Calculated properties

According to r2SCAN+rVV10, the P21/c monoclinic phase of Hf0.5Zr0.5O2 with Ca dopants at 3.12% of cation sites and charge-neutralizing O vacancies at 1.56% of sites (zero stress, one Zr16Hf15CaO63 special quasirandom structure (SQS)) (remark: not checked against measurements) has a Hill bulk modulus, B_H of 184 GPa and a Hill shear modulus, G_H of 94 GPa. At the r2SCAN+rVV10 level, an O vacancy near the interface of HfO2/SiO2 on the Si(001) substrate (1.1 Å into the amorphous HfO2 from interface 2, the first interface of SiO2 with HfO2, total charge 0, reaction: the O vacancy + H2 → 2 H on its cations) (remark: one path at one site in one model; the H2 is bound to the site; a doubtful saddle; no saddle lies above both ends; not checked against measurements) shows an activation energy of the reverse reaction of 2.49 eV. At the RPBE//rev-vdW-DF2 level, dissociation of adsorbed CH3C(CH)N into CH2C(CH)N* and H* on Si-terminated CoSi2(111) (remark: not checked against measurements) shows a reaction energy with each species adsorbed separately of 0.53 eV. According to DD-PBE0, O interstitial in 1:3:6 (In:Ga:Zn) amorphous In-Ga-Zn oxide (at a site where it rests at charge 0 as a peroxide ion, with O bonded to Ga at 1.92 Å, Zn at 2.02 Å, and O bonded to Zn at 2.05 Å, Zn at 2.06 Å, In at 2.65 Å) (remark: a learned potential made the glass; not checked against measurements, and a related check on crystals missed; a single hole may be bound too weakly; one site in one model) has a (0/1-) acceptor level below the conduction band of 1.14 eV, a (1-/2-) double acceptor level below the conduction band of 2.07 eV, a (0/1-) acceptor level above the valence band of 2.45 eV and a (1-/2-) double acceptor level above the valence band of 1.53 eV. According to GGA-PBEsol, interstitial boron (B_i) in ZrSiO4 (space group I4_1/amd, #141) (ground-state configuration along the migration path) (remark: not checked against measurements) has an Ω_rel for q = +3 with E_F at the valence-band maximum of 5.0 Å3 and a relaxation volume at charge +3, Fermi level at the bottom of the conduction band of 17.4 Å3. According to LDA, antipolar orthorhombic (Pbca) HfO2 with Zr on 75% of the cation sites, with the dopants filling adjacent cation planes in turn, normal to the polar phase's a axis (fully relaxed Zr24Hf8O64 supercell) (remark: not checked against measurements) has an energy relative to the polar orthorhombic Pca2_1 phase of -14.6 meV per formula unit. According to LDA, a 3-layer stack of WSi2N4 in AbBcBbA CaAbAaC AbBcBbA stacking (anion positions in capital letters, lowest atomic plane first) (remark: not checked against measurements) has a site-averaged electrostatic potential difference φ_2 − φ_1 (layers indexed bottom to top) of -132.0 mV and a site-averaged electrostatic potential difference φ_3 − φ_2 (layers indexed bottom to top) of 132.0 mV. According to r2SCAN-D4//ωB97X-D3(BJ), the gas-phase dissociative ionization e⁻ + HCO → CO + H⁺ + 2 e⁻ (remark: not checked against measurements) has a thermochemical threshold at 0 K of 14.55 eV. According to ωB97M-V//ωB97X-D3(BJ), the gas-phase formation of TaClF4 and SiCl3F from TaF5 and SiCl4 via ligand exchange has a transmission coefficient κ (Eckart tunneling, highest TS, 100 °C) of 1, a transmission coefficient κ (Eckart tunneling, highest TS, 200 °C) of 1, a transmission coefficient κ (Eckart tunneling, highest TS, 300 °C) of 1 and a transmission coefficient κ (Eckart tunneling, highest TS, 400 °C) of 1. According to PBE0-D3(BJ)/SMD//B3LYP-D4, aqueous-phase Si–H scission of SiHF2-H by the OH⁻ ion (3 additional explicit water molecules, 1 M etchant, associative mechanism) (remark: this method missed its lab check; no saddle was found, so a constrained structure stands in for it) has an activation free energy ΔG‡ from the isolated reactants to TS1 at 25 °C (H transfer with formation of the Si-O bond) of 32.5 kJ/mol and a third transition-state free energy at 25 °C for silicon–oxygen bond formation with hydrogen transfer, referenced to infinitely separated reactants of 9.5 kJ/mol. At the r2SCAN+rVV10//rev-vdW-DF2 level, the reaction SiHBr* → SiH* + Br* on Mo/Si-terminated tetragonal MoSi2(110) (remark: the same calculation in rev-vdW-DF2 missed its lab check) shows a barrier height from the adsorbed reactant to the transition state of 0.36 eV. According to r2SCAN + T-matrix and Boltzmann transport, substitutional lithium (LiGe) in diamond-cubic Ge (charge state -1, 2 unpaired electrons, free-carrier scattering neglected, defect concentration 1 × 10²⁰ cm⁻³) (remark: this method missed its lab check on dopants that give free carriers; leaves out scattering by the defect's spin or reorientation; rough, as its electronic state depends on the k-points; rough, as an atom is too loosely held to be harmonic) has an avg. phonon-defect scattering rate (ΔIFC only, f = 0.5 THz) of 0.28 ns⁻¹, an avg. phonon-defect scattering rate (ΔIFC only, f = 1 THz) of 22 ns⁻¹, an avg. phonon-defect scattering rate (ΔIFC only, f = 1.5 THz) of 91 ns⁻¹, an avg. phonon-defect scattering rate (ΔIFC only, f = 2 THz) of 110 ns⁻¹, an avg. phonon-defect scattering rate (ΔIFC only, f = 3 THz) of 88 ns⁻¹ and an avg. phonon-defect scattering rate (ΔIFC only, f = 4 THz) of 170 ns⁻¹. At the r²SCAN level, an O atom (of a hydroxyl; neighbours Zn at 2.00 Å (which has 4 O), In at 2.10 Å (5 O), Zn at 2.47 Å (4 O); H at 0.978 Å; 0.98 Å from the defect) at interstitial H (charge -1; as a hydroxyl; nearest metals In at 2.4 Å, In at 2.5 Å, Ga at 2.6 Å, Zn at 2.7 Å and Zn at 2.8 Å) in amorphous InGaZnO_x (In/Ga/Zn molar ratio 3/1/2) (remark: such values missed their lab check; a learned potential made the glass; metals trap two of the electrons, and in HSE06 such forms are almost never as stable as charge +1) shows a ¹⁷O quadrupolar coupling constant C_Q of -5.22 MHz and an asymmetry parameter η of the electric field gradient tensor of 0.87. At the PBEsol on HSE06 geometries level, the carbon-phosphorus pair (C_i–P_Si) in 4H-SiC (4H polytype, charge +1, spin 1, on the hexagonal site of Si, about Cs symmetry, nucleus: Si with 4 C at 1.82 to 1.90 Å, 2.56 Å from the atom with the most spin) (remark: the isotropic part lacks core polarization) shows an A_iso(²⁹Si) of -31.0 MHz and an axial component b of the ²⁹Si hyperfine tensor (A∥ = a + 2b) of -2.97 MHz. According to HSE, tetragonal (P42/nmc) Hf0.5Zr0.5O2 co-doped with 12.5 at.% Lu and 12.5 at.% Ta (cation basis) (zero stress, one Hf12Zr12Lu4Ta4O64 special quasirandom structure (SQS)) (remark: the same calculation in r2SCAN+rVV10 missed its lab check) has an average clamped static dielectric constant of 42.4, a lowest principal clamped static permittivity ε^S of 21.8, an intermediate principal static dielectric constant (strain-clamped) of 43.9 and a highest principal component of the static clamped-strain permittivity of 61.5. According to rev-vdW-DF2, loss of one H atom from adsorbed HN(CH3)2 to the surface, forming N(CH3)2* and H*, on Al-terminated CuAl2(001) (θ phase) has a d_TS(N-H), breaking bond of 1.59 Å, a ν‡ (magnitude of the imaginary frequency, fixed slab) of 1089 1/cm, a net charge on the adsorbate at the saddle point (Bader partitioning) of -1.19 e and a zero-point vibrational energy correction to the forward reaction barrier of -0.25 eV. At the dielectric-dependent range-separated hybrid r2SCAN level, Sn_i (intralayer) in free-standing monolayer 1T-SnS2 (remark: the same atoms are lower as another defect; such values missed their lab check) shows a (0/1-) acceptor level above the valence band of 3.22 eV, a (0/1-) acceptor level below the conduction band of 0.37 eV, an ε(0/-1) vs. vacuum of -4.81 eV, a (1-/2-) double acceptor level above the valence band of 3.58 eV, a (1-/2-) double acceptor level below the conduction band of 0.00 eV and an ε(-1/-2) vs. vacuum of -4.44 eV. At the transition-state theory on optB88-vdW//r2SCAN+rVV10 level, HfCl4 adsorbed on Si(100)-(2×1):Cl with one Cl per dimer atom (slab cell with a surface area of 1.18 nm²) (remark: not checked against measurements) shows a common logarithm of k_des in s⁻¹ for the molecularly adsorbed species leaving intact at 150 °C of 12.2 and a common logarithm of k_des in s⁻¹ for the molecularly adsorbed species leaving intact at 250 °C of 12.9. At the B2GP-PLYP-D3(BJ)//ωB97X-D3(BJ) level, the gas-phase ion-pair formation e⁻ + SiCl2(CO) → SiCl(CO)⁺ + Cl⁻ + e⁻ (remark: not checked against measurements) shows a thermochemical threshold at 0 K of 7.71 eV. At the RPBE//rev-vdW-DF2 level, the formation of atomic boron and hexafluoroacetylacetonate from BOC(CF3)(CHC(CF3)(O)) on Ir(111) (all species adsorbed) (hfac: hexafluoroacetylacetonate) (remark: the barrier may be too low, as DFT didn't follow the whole path; a much lower path may exist) shows a barrier height from the adsorbed reactant to the transition state of 1.50 eV. According to r2SCAN+rVV10, wurtzite AlN doped with 16.7% Y on the cation sites ((0001) film with ε_xx = ε_yy = 0% in the film plane, one Al40Y8N48 SQS supercell, all dipoles reversed together via the layered hexagonal structure) has a saddle-point volume per cation site of 21.01 Å3, a c/a ratio at the saddle point of 1.448 and a calculated band-gap energy (at the transition state) of 2.59 eV. According to HSE06 (relaxed in HSE06), absorbed moisture (a single H2O, molecular or as two -OH groups) in InGaZnO4 quenched to the amorphous state at 3 K/ps (at a site beside a void where it rests at charge 0 as two hydroxyls, with O bonded to Ga at 1.91 Å, Zn at 2.01 Å, Zn at 2.09 Å, and O bonded to Ga at 2.01 Å, In at 2.26 Å, Fermi level at the conduction band minimum, against water vapour) (remark: a learned potential made the glass; not checked against measurements, and a related check on crystals missed; without dispersion; one site in one model) has a formation energy in charge state 0 of -1.14 eV. According to HISS, the vacancy-sulfur pair (VO–SO) in alpha-quartz SiO2 (μ_tot(q = +1) = 1 μB, μ_tot(q = 0) = 0 μB, q = +1 in a metastable atomic configuration) (remark: one charge is never the lowest (negative U); such values missed their lab check) has an emission FWHM at 0 K for electron capture in charge state +1 of 0.65 eV and a full width at half maximum of the emission band at 0 K for hole capture at charge 0 of 0.64 eV. At the ωB97X-D3(BJ) level, gaseous RhF2Cl⁻ (doublet, anion of: chlorodifluororhodium) (remark: a ground state's spin is unsure) shows a harmonic vibrational frequency of mode 1 of 6 (ascending order) of 123 1/cm, a harmonic vibrational frequency of mode 2 of 6 (ascending order) of 134 1/cm, a harmonic vibrational frequency of mode 3 of 6 (ascending order) of 218 1/cm, a harmonic vibrational frequency of mode 4 of 6 (ascending order) of 357 1/cm, a harmonic vibrational frequency of mode 5 of 6 (ascending order) of 535 1/cm and a harmonic vibrational frequency of mode 6 of 6 (ascending order) of 562 1/cm.